Computed values

Compound & Case & Functional & Remark & Result \\
\hline
single O atom inserted into amorphous Ta$_{39}$Al$_{14}$N$_{47}$ & single-cell result, rate-determining transition state of the easiest path percolating through the periodic cell, local environment Al 1.90, Al 1.94, Ta 1.99 Å, without zero-point energy & RPBE on rescaled r²SCAN geometries & not checked against measurements; an unconverged hop may be higher; for H in metallic glasses such barriers are mostly above the measured ones; a learned potential made the glass & energy barrier to permeation per permeating atom measured from gas-phase O$_{2}$ (S = 1) -1.74 eV \\
an extra Cl atom in amorphous W2N & mean over cells, without zero-point energy & PBEsol on rescaled r²SCAN geometries & not checked against measurements; a cell of the glass isn't fully settled; the settled glass's own saddles weren't calculated, which makes the barrier unsure; an unconverged hop may be higher; the glass itself settled at a saddle, which makes this unsure; leaves out a cell with no converged saddle; for H in metallic glasses such barriers are mostly above the measured ones; a learned potential made the glass & permeability activation energy E$_{Φ}$ per atom referenced to Cl$_{2}$(g) 3.71 eV \\
single B atom inserted into amorphous Ti$_{37}$Al$_{27}$C$_{36}$ & in one cell, at the highest saddle of the easiest endless path, with nearby atoms Al 2.01, Al 2.03, Al 2.20, Al 2.29, Ti 2.29 Å away, without zero-point energy & RPBE on rescaled r²SCAN geometries & not checked against measurements; for H in metallic glasses such barriers are mostly above the measured ones; a learned potential made the glass & activation energy of permeation per B atom, w.r.t. α-rhombohedral B 1.59 eV \\
single B atom inserted into amorphous Ti$_{42}$Si$_{8}$N$_{50}$ & in one cell, at the highest saddle of the easiest endless path, with nearby atoms N 1.50, N 1.52, Ti 2.13, Ti 2.13, Ti 2.27, Ti 2.34, Ti 2.47, Ti 2.65 Å away, without zero-point energy & PBEsol on rescaled r²SCAN geometries & not checked against measurements; for H in metallic glasses such barriers are mostly above the measured ones; a learned potential made the glass & activation energy of permeation per B atom, w.r.t. α-rhombohedral B 2.42 eV \\
single Cl atom inserted into amorphous W$_{4}$N & averaged over cells, excluding ZPE & PBEsol on rescaled r²SCAN geometries & not checked against measurements; an unconverged hop may be higher; for H in metallic glasses such barriers are mostly above the measured ones; a learned potential made the glass & permeability activation energy E$_{Φ}$ per atom referenced to Cl$_{2}$(g) 3.59 eV \\